DFT results

Crystal	Symmetry	System	Functional	Remark	ΔE_sub [eV]
Ta2W3C5	#8	Mo incorporated on the W sublattice (Mo(W)) (site 2 of 2), 1 in 9	GGA-PBEsol	-	0.02
LaIrPtGa2	#67	Ge incorporated on the Ga sublattice (Ge(Ga)) (5-fold site), 1 in 12	HSE	-	-0.21
HfTiTa2Ge2	#107	Sc incorporated on the Ta sublattice (Sc(Ta)), 1 in 10	GGA-PBEsol	-	0.26
L12 Ni3Sn	#221	Na incorporated on the Sn sublattice (Na(Sn)), 1 in 8	PET-OMat-S (machine-learned potential)	-	2.74
MgAg2GeS4	#82	P incorporated on the S sublattice (P(S)), 1 in 16	r²SCAN	-	1.95
CsLa2CuSe4	#63	Sb incorporated on the Se sublattice (Sb(Se)) (next to 1 Cu), 1 in 16	r²SCAN+D3(BJ)-ATM	doubtful: it includes the strain energy of another functional's geometry	3.21
orthorhombic silver aluminate	-	Na incorporated on the Ag sublattice (Na(Ag)), 1 in 8	HSE	-	-2.78
CoPdP	P4/nmm	Ni substituting for Co, 1 in 8	OFR2	doubtful: it includes the strain energy of another functional's geometry	0.38
HfTaNb2C4	#160	B incorporated on the C sublattice (B(C)) (next to 3 Hf and 3 Nb), 1 in 16	r²SCAN	-	0.63
Ga5Al3Sb8	#8	Sn incorporated on the Sb sublattice (Sn(Sb)) (site 2 of 8), 1 in 24	r²SCAN	doubtful	0.79
BaPd2P2	#67	Ni incorporated on the Pd sublattice (Ni(Pd)) (4-fold site), 1 in 12	PET-OMat-S (machine-learned potential)	-	0.35
PbSnSSe	#11	Br incorporated on the Se sublattice (Br(Se)), 1 in 8	MACE-MPA-0 (machine-learned potential)	-	-0.32
Ca2Zn4InGa3	#21	Sn incorporated on the Zn sublattice (Sn(Zn)) (site 1 of 3), 1 in 12	PET-OMat-S (machine-learned potential)	-	0.03
SrGd2O4	Fd-3m	Pb substituting for Sr, 1 in 4	GGA-PBEsol	-	3.84
Sc3InO	R-3m	N substituting for O, 1 in 7	optPBE-vdW	doubtful: it includes the strain energy of another functional's geometry	1.80
HfZrNi2Ge4	#99	W incorporated on the Zr sublattice (W(Zr)), 1 in 4	HSE	-	2.78
CaAl2O4 (monocalcium aluminate)	#11	Pb incorporated on the Al sublattice (Pb(Al)) (site 1 of 2), 1 in 8	revTPSS	doubtful: it includes the strain energy of another functional's geometry	7.68
AgCrTeF2	P2/m	S substituting for F, 1 in 12	HSE	doubtful: it includes the strain energy of another functional's geometry	4.07
InGa2PAs2	P3m1	Si substituting for P (site 2 of 2), 1 in 8	HSE	doubtful: it includes the strain energy of another functional's geometry	1.77
TiV3	Fm-3m	Mg substituting for Ti, 1 in 8	OFR2	doubtful: it includes the strain energy of another functional's geometry	1.07
NiV2S4	#2	Ti incorporated on the vanadium sublattice (Ti(V)), 1 in 10	GGA-PBEsol	-	-0.85
H3Sn2PCO3Cl2	#2	As incorporated on the P sublattice (As(P)), 1 in 4	r²SCAN-L	doubtful: it includes the strain energy of another functional's geometry	3.19
Rh4CuZnGa2	#123	Ag incorporated on the Cu sublattice (Ag(Cu)), 1 in 4	r²SCAN	-	0.98
Sr2Bi2O5	#11	Zn incorporated on the Bi sublattice (Zn(Bi)) (site 2 of 2), 1 in 8	r²SCAN+D3(BJ)-ATM	doubtful: it includes the strain energy of another functional's geometry	1.48
MgIrP	#14	Rh incorporated on the Ir sublattice (Rh(Ir)), 1 in 8	r²SCAN+rVV10	-	-0.33
β1-trinickel silicide	-	Rh incorporated on the Ni sublattice (Rh(Ni)), 1 in 24	r²SCAN	-	0.21
InAlAsSb	#6	P incorporated on the Sb sublattice (P(Sb)) (next to 1 Al and 3 In), 1 in 6	r²SCAN	-	-0.60
Cu2Sb2S5	-	Sn incorporated on the Sb sublattice (Sn(Sb)) in a sheet, 1 in 8	GGA-PBEsol	-	-0.22
Ti2C (dititanium carbide)	#141	Sn incorporated on the Ti sublattice (Sn(Ti)), 1 in 16	SevenNet-0 (machine-learned potential)	-	1.53
InSiTe3	#162	Pt incorporated on the Si sublattice (Pt(Si)), 1 in 6	rVV10	doubtful	0.43
K2LiGaAs2	#64	Pb incorporated on the Ga sublattice (Pb(Ga)), 1 in 4	PET-OMat-S (machine-learned potential)	-	1.19
Ba2Au	I4/mmm	La substituting for Ba, 1 in 18	MACE-MPA-0 (machine-learned potential)	-	0.27